First-principles data

Task: estimate the DFT-PBEsol result for Mo8Cr [I4/mmm].
Answer: calculated VBM–CBM gap 0.0 eV

Task: estimate the r²SCAN-L result for NiPd5Si3 [I-4m2] (-1.5% uniaxial strain along [100]).
Answer: density of electronic states g(E) within roughly 0.2 eV on either side of the Fermi level 0.529 states/eV per atom